First-principles data

At the r²SCAN+rVV10 level, the calcium(111)–vanadium monoboride (101) interface shows a work of separation of 2.27 J/m2, a W_adh (upper limit 2 × metal surface energy) of 1.12 J/m2, a contact angle of 0 degrees and an interface distance d_int of 2.13 Å.
According to r²SCAN, Mg3Nb on amorphous Al2O3 (remark: a learned potential made the glass) has a work function Φ of the detached electrode of 3.416 eV.